crystal & case & theory & CBM depth below vacuum [eV] \\
\hline
PbO & nanosheet & DFT (LDA) & 2.4 \\